r2SCAN meta-GGA predicts that Be on Ga's site next to a vacancy of O in beta-Ga2O3 (C2/m) (on the Ga site with 6 O neighbours at a mean 2.00 Å and the O site with 3 Ga neighbours at a mean 1.87 Å, net spin 1 μB at charge 0 and 0 μB at charge -1, in a metastable form at charge 0) (remark: one charge is never the lowest (negative U); such energies were too low in their lab check) has a vertical emission energy if radiative (electron capture at charge 0) of 0.24 eV and a vertical photoionization energy (electron release from charge -1) of 2.60 eV.
r²SCAN+rVV10 predicts that adsorbed SiCl$_2$ on Si(111):H with every surface Si site bearing one H (adsorbed as the whole molecule, 0.87 per square nanometre) has a deformation energy of the surface of 0.06 eV, a deformation energy of the adsorbate of 0.01 eV, an interaction energy of the deformed adsorbate and surface of -0.47 eV, a nonlocal dispersion term of the adsorption energy of -0.21 eV, a zero-point energy change on adsorption of 0.02 eV and a highest harmonic wavenumber of the adsorbate of 472 cm-1.
rev-vdW-DF2 gives the reaction AlH2(EtCp)* → AlH(EtCp)* + H* on Al-terminated NiAl(100) a Al-H distance in the transition state (breaking bond) of 2.74 Å, a magnitude of the transition state's imaginary frequency (rigid slab) of 618 cm-1, a net Bader charge on the adsorbate in the transition state of -3.24 e and a zero-point correction to the forward barrier of -0.09 eV.
B3LYP-D4/C-PCM with no outer waters predicts that the [Sn(C$_3$H$_2$O$_4$)$_2$(H$_2$O)$_2$] species in an aqueous medium (octahedral, singlet, ligand bound by 4 carboxyl O; ligand, in any protonation state: malonate) has a shortest bond length from Sn to the ligand's carboxyl O of 2.039 Å, a longest bond length from Sn to the ligand's carboxyl O of 2.053 Å and a bond length from Sn to water of 2.168 Å.
PBEsol on HSE06 geometries predicts that an N dangling bond (backed by two Si) with added H (charge +2; 0.1 Å into the amorphous Si3N4 from the interface; nearest its centre are H at 0.5 Å, N at 0.5 Å and Si at 1.9 Å) in a stack of Si$_3$N$_4$ layer on the (001) surface of silicon (remark: atoms' shifts narrowly missed their lab check; one small model of the interface; includes a wider rearrangement of the stack) has an initial-state Si 2p binding-energy shift caused by the defect (one atom 3.2 Å from the defect's centre, the lower in value of 2 sorts there) of 0.09 eV, an initial-state Si 2p binding-energy shift caused by the defect (one atom 3.2 Å from the defect's centre, the higher in value of 2 sorts there) of 0.49 eV, an initial-state N 1s binding-energy shift caused by the defect (one atom 3.2 Å from the defect's centre) of 0.60 eV, an initial-state N 1s binding-energy shift caused by the defect (one atom 3.4 Å from the defect's centre) of 0.43 eV, an initial-state Si 2p binding-energy shift caused by the defect (one atom 3.5 Å from the defect's centre) of 0.80 eV and an initial-state N 1s binding-energy shift caused by the defect (one atom 3.6 Å from the defect's centre) of 0.54 eV.
RPBE predicts that O-vacancy defect near the interface of an amorphous HfO$_2$ film on amorphous SiO$_2$ (model #2) (0.3 Å into the amorphous HfO2 from interface 1, total charge 0, reaction: the O vacancy + H2 → 2 H on its cations) (remark: one path at one site in one model; the H2 is bound to the site; may include a change elsewhere in the stack; a doubtful saddle; no saddle lies above both ends; not checked against measurements) has an energy of the transition state relative to the neutral site alone and H2 in the gas of 1.24 eV.
r2SCAN meta-GGA gives a Ga atom (with a share of the trapped electrons; neighbours O at 1.87, 1.87 and 1.91 Å; nearest metal Ga at 2.41 Å; 1.45 Å from the defect) at an O vacancy (charge 0; the missing O was bonded to 2 Ga and 1 Zn; nearest metals Ga at 1.4 Å, Ga at 1.6 Å, Zn at 2.3 Å, Ga at 2.8 Å and Ga at 3.2 Å) in amorphous GaZnO_x (Ga/Zn = 5/1) (remark: not checked against measurements; a learned potential made the glass; with the core hole its sign may differ) an initial-state Ga 1s binding-energy shift (relative to its element's mean in the defect-free film) of 0.00 eV and an initial-state Ga 1s binding-energy shift (relative to the same atom without the defect) of 0.19 eV.
RPBE//rev-vdW-DF2 predicts that the acac-covered Al-terminated Ni$_2$Al$_3$(10$\bar{1}$1) surface (1.93 nm² cell, acac: acetylacetonate) (remark: not checked against measurements) has a mean formation energy per adsorbate (0.5 per nm², against CH4(g), H2O(g) and H2(g)) of 4.36 eV, a mean formation energy per adsorbate (1.0 per nm², against CH4(g), H2O(g) and H2(g)) of 4.34 eV, a mean formation energy per adsorbate (1.6 per nm², against CH4(g), H2O(g) and H2(g)) of 4.39 eV, a mean formation energy per adsorbate (2.1 per nm², against CH4(g), H2O(g) and H2(g)) of 4.41 eV, a mean formation energy per adsorbate (2.6 per nm², against CH4(g), H2O(g) and H2(g)) of 4.72 eV and a mean formation energy per adsorbate (3.1 per nm², against CH4(g), H2O(g) and H2(g)) of 4.92 eV.
optB88-vdW//rev-vdW-DF2 gives the elementary step CH$_3$N(CH)CH* → CH$_3$NCH* + CH* on RuAl(110) with mixed Al/Ru termination (remark: the same calculation in rev-vdW-DF2 missed its lab check) an activation barrier from the adsorbed reactant of 0.53 eV.
rev-vdW-DF2 gives bond scission in CH$_3$OH* to give CH$_3$* and OH* on Ir(111) with a pre-existing CH$_2$CHCH$_2$ adlayer of density 2.9 nm⁻² (periodic surface cell of 1.03 square nanometres) (remark: this method missed its lab check on clean surfaces' barriers; the program warned about an electronic state; a lower path, on which other bonds change too, may exist) an activation barrier from the adsorbed reactant of 1.98 eV, a reverse activation barrier from the separately adsorbed products of 2.16 eV and an energy of the transition state relative to the gas-phase reactant of 1.47 eV.
PBEsol + Landauer transport predicts that the N-terminated rock-salt TaN(111) / bcc Mo(110) junction (listed from the bottom up, matched at 5:6 surface cells, strained by up to 0.7%, each crystal's close-packed rows turned from the last one's by 19°) (remark: the same calculation in r2SCAN missed its lab check on sharp joins of pure metals; an idealized interface; a form of nearly equal energy has another resistance; a layer is distorted or partly rebuilt) has a specific resistance of 2.12 fΩ m² and a Landauer conductance per area of 0.3530 ×10¹⁵ S/m².
r2SCAN meta-GGA gives an ordered alloy formed by replacing 1 out of every 16 W atoms with Pt in W (Im$\bar{3}$m) (neutral W$_{15}$Pt supercell, space group Pm-3m, uniaxial tension along [100], transverse stresses relaxed) a distance between the W-W neighbours that the load stretches most (at 12.5% tensile strain) of 3.670 Å, a distance between the W-W neighbours that the load stretches most (at 15% tensile strain) of 3.750 Å, a distance between the W-W neighbours that the load stretches most (at 16.2% tensile strain) of 3.787 Å and a distance between the W-W neighbours that the load stretches most (at 17.5% tensile strain) of 3.790 Å.